First-principles data

r2SCAN, with a core hole run on InGeI4F2 (P3), element: Ge finished: site-averaged germanium 3d5/2 XPS binding energy calculated with a core hole = 30.95 eV, largest Ge 3d5/2 core-level shift between any two sites = 1.40 eV